DFT results

With r2SCAN+rVV10, we obtain for HfO2 (Pbcn, SG 60) with gadolinium at 6.25% of cation sites, charge neutrality being kept by oxygen vacancies at 1.56% of oxygen sites (on a (001) polar-phase template at -3% epitaxial strain, in its own energetically favored orientation, one Hf30Gd2O63 quasirandom configuration) an effective number of nearest neighbors of Gd of 5.6, a mean bond length around Gd of 2.260 angstrom, an effective number of nearest neighbors of Hf of 5.7, a mean bond length around Hf of 2.064 angstrom, an effective number of nearest neighbors of O of 2.8 and a mean bond length around O of 2.071 angstrom.